- NbWAl6 [P4/mmm]: DFT-r2SCAN cell parameter a 3.820 Å, unit-cell edge length c 8.395 Å
- LaScGe2Si2 [P2]: DFT-r2SCAN density of states within about 0.4 eV of the Fermi energy 0.413 states/eV per atom